{"compound": "C₆H₈I₄Hg₂N₂", "space_group": "P1̄", "system": "external pressure of 2 GPa", "method": "HSE06+D3", "theoretical energy gap [eV]": 2.9}